Simulation summary

Within r2SCAN+U, Mn3PaO6 [P1] is found to have a net magnetic moment of 0.00 μB per atom.

Within r2SCAN+rVV10, Ag2CdSnSe2S2 [Fmm2] is found to have a mean electron effective mass of 0.10 electron masses.

tetragonal Ti₃Ru₂Zn [P4/mmm] was studied in r2SCAN, where its absorption of a small sphere in water (400 to 700 nm) equals 8.8 μm²/μm³ and its absorption of a small sphere in water (700 to 1350 nm) equals 3.1 μm²/μm³.

tetragonal Sc₃Co₂Pt [P4/mmm] was studied in r2SCAN, where its mean Bader charge (Sc) equals 1.50 e, its mean Bader charge (Co) equals -1.41 e and its mean Bader charge (Pt) equals -1.69 e.

Within r2SCAN, orthorhombic HfTi₅Fe₆ [Cmmm] (remark: metallic, and in good metals electrons carry most of the heat) is found to have a bulk over shear modulus of 1.79, a longitudinal sound speed of 6.64 km/s, a transverse sound speed of 3.76 km/s, a mean sound speed of 4.18 km/s, a Debye temperature of 527 K and a minimum lattice thermal conductivity of 1.4 W/(m K).

Fe2Ge3 [R-3c] was studied in r2SCAN, where its nearest neighbours (Fe–Ge) equals 2.35 Å.

triclinic TlHP₂O₆ [P1̄] was studied in r2SCAN, where its mean electron effective mass equals 1.00 electron masses.

Within r2SCAN, Co2HfGe [Cmcm] is found to have a calculated least direct gap of 0.47 eV and a calculated band gap with spin-orbit coupling of 0.20 eV.

orthorhombic VFe₅Pt₆ [Cmmm] was studied in r2SCAN, where its calculated band gap with spin-orbit coupling equals 0.00 eV.

Within r2SCAN, Rh6In2C [P4/mmm] is found to have an electrons per atom (filled shells, C 2p) of 3.1 and a band centre from the Fermi level (filled shells, C 2p) of -6.16 eV.

Within r2SCAN, Sr2AuGeSi2 [Fmmm] is found to have a states at Fermi level with spin-orbit coupling of 0.12 per eV per atom.

tetragonal Cs₂AtBr₇ [I4/mmm] was studied in r2SCAN+rVV10, where its formation energy equals -0.90 eV per atom.

Within r2SCAN, trigonal Fe₅Co [P3̄m1] is found to have a mean Bader charge (Fe) of 0.05 e and a mean Bader charge (Co) of -0.27 e.

orthorhombic Bi₁₂FeO₂₀ [I222] was studied in r2SCAN+U, where its shear modulus equals 29.6 GPa, its Young's modulus equals 76.3 GPa, its Poisson ratio equals 0.29, its density equals 9.02 g/cm³, its hydrostatic bulk modulus equals 60.0 GPa and its universal anisotropy index equals 0.91.

cubic Ra₂CmOsO₆ [Fm3̄m] was studied in r2SCAN, where its electrons per atom (filled shells, Cm 6d) equals 1.4, its band centre from the valence band top (filled shells, Cm 6d) equals -4.26 eV, its electrons per atom (filled shells, Cm 5f) equals 7.2, its band centre from the valence band top (filled shells, Cm 5f) equals -1.57 eV, its electrons per atom (filled shells, Os 5d) equals 5.3 and its band centre from the valence band top (filled shells, Os 5d) equals -4.30 eV.

rhombohedral LiBi(CO₃)₂ [R3̄] was studied in r2SCAN, where its volume equals 11.0 Å³ per atom.